Calculated properties

Q: What does r2SCAN+rVV10//rev-vdW-DF2 give for the reaction cyclo[CH(O)CH2CH2CHCHCH]* + O* → cyclo[CCHCH(O)CH2CH2CH]* + OH* on Ru(0001) (remark: the same calculation in rev-vdW-DF2 missed its lab check)?
A: The E_act vs. separately adsorbed reactants is 1.77 eV.

Q: What does optB88-vdW//rev-vdW-DF2 give for MoBr4* + Zn* → MoBr3* + ZnBr* on Mo(110) predosed to 14.3 Zn per nm² (simulation cell of 1.12 nm² in the surface plane) (remark: the same calculation in rev-vdW-DF2 missed its lab check on clean surfaces' barriers; the barrier may be too low, as DFT didn't follow the whole path; DFT didn't follow the whole path)?
A: The E_act vs. separately adsorbed reactants is 0.19 eV.

Q: What does RPBE//rev-vdW-DF2 give for Ir(CH2CHCHCH2)* + O* → Ir* + CH2CHCHCH2O* on Ir(211) (remark: the saddle is only one stage's, and another may be higher; a much lower path may exist; DFT didn't follow the whole path)?
A: The E_act vs. separately adsorbed reactants is 3.11 eV.

Task: estimate the r2SCAN+rVV10//rev-vdW-DF2 result for the reaction Ti(CH3)2Cp2* + H* → Ti(CH3)Cp2* + CH4* on Si-terminated C54-TiSi2(111) (remark: the same calculation in rev-vdW-DF2 missed its lab check).
Answer: E_act vs. separately adsorbed reactants 0.97 eV

Q: What does RPBE//rev-vdW-DF2 give for the surface reaction WOF4(ads) + AlH2(ads) → WOF3(ads) + AlH2F(ads) on W(110)?
A: The E_act vs. separately adsorbed reactants is 0.41 eV.

Task: estimate the r2SCAN+rVV10//rev-vdW-DF2 result for the surface step H2* + F* → HF* + H* over Si-terminated MoSi2(112) (tetragonal phase) (remark: the same calculation in rev-vdW-DF2 missed its lab check).
Answer: E_act vs. separately adsorbed reactants 1.72 eV

Q: What does r2SCAN+rVV10//rev-vdW-DF2 give for the reaction TaNCl2* + H* → TaNCl* + HCl* on N-terminated ε-TaN(10-11) (remark: the same calculation in rev-vdW-DF2 missed its lab check; only an estimate, as no saddle converged; a reactant or product has no intact minimum)?
A: The E_act vs. separately adsorbed reactants is 4.19 eV.

Task: estimate the rev-vdW-DF2 result for the reaction between adsorbed acetylacetonate and adsorbed atomic oxygen forming CH3C(O)CHC(CH2)O* and OH* on Rh(211) (acac: acetylacetonate) (remark: this method missed its lab check; a lower path, on which other bonds change too, may exist; the barrier may be too low, as DFT didn't follow the whole path).
Answer: E_act vs. separately adsorbed reactants 0.90 eV

Q: What does RPBE//rev-vdW-DF2 give for the reaction of Al(CH3CH(CH2)CH3)2* with TaF5* to form Al(CH3CH(CH2)CH3)2F* and TaF4* on Al-terminated Al3Ta(110)?
A: The E_act vs. separately adsorbed reactants is 0.05 eV.

Task: estimate the rev-vdW-DF2 result for the reaction Cu(dmap)* + H* → Cu* + Hdmap* on Al-terminated θ-CuAl2(001) (Hdmap: 1-dimethylamino-2-propanol, dmap: 1-dimethylamino-2-propoxide) (remark: this method missed its lab check; the saddle is only one stage's, and another may be higher; DFT didn't follow the whole path).
Answer: E_act vs. separately adsorbed reactants 1.74 eV

Q: What does RPBE//rev-vdW-DF2 give for the surface reaction SiCl(ads) + H(ads) → HCl(ads) + Si(ads) on Si-terminated IrSi(011) (lattice parameters b < a < c)?
A: The E_act vs. separately adsorbed reactants is 1.53 eV.

Task: estimate the rev-vdW-DF2 result for the elementary step MoI2(ads) + H(ads) → MoI(ads) + HI(ads) on the Si-terminated (110) surface of Mo3Si (remark: this method missed its lab check; probably too high; only an estimate, as no saddle converged).
Answer: E_act vs. separately adsorbed reactants 1.77 eV

Task: estimate the optB88-vdW//rev-vdW-DF2 result for *IrCl(CO)3 + *AlI2 → *Ir(CO)3 + *AlClI2 on the mixed Al/Ir-terminated IrAl(110) surface (remark: the same calculation in rev-vdW-DF2 missed its lab check; only an estimate, as no saddle converged; the top lies below the separated reactants or products).
Answer: E_act vs. separately adsorbed reactants -0.11 eV

Task: estimate the rev-vdW-DF2 result for the reaction Me-amd* + HCOOH* → HMe-amd* + HCOO* on Ni(111) (HMe-amd: N,N'-dimethylacetamidine, Me-amd: N,N'-dimethylacetamidinate) (remark: this method missed its lab check).
Answer: E_act vs. separately adsorbed reactants 0.34 eV

Task: estimate the rev-vdW-DF2 result for *Al(CH3)3Cl + *RhCl2 → *Al(CH3)2Cl + *Rh(CH3)Cl2 on the mixed Al/Rh-terminated RhAl(110) surface (remark: this method missed its lab check; a pose with a barely broken bond is lower; the saddle is only one stage's, and another may be higher; DFT didn't follow the whole path).
Answer: E_act vs. separately adsorbed reactants 0.65 eV

Task: estimate the optB88-vdW//rev-vdW-DF2 result for the reaction Ti(CH3)2Cp2* + H* → Ti(CH3)2(Cp)* + CpH* on Al-terminated Al3Ti(110) (remark: the same calculation in rev-vdW-DF2 missed its lab check; only an estimate, as no saddle converged).
Answer: E_act vs. separately adsorbed reactants 1.98 eV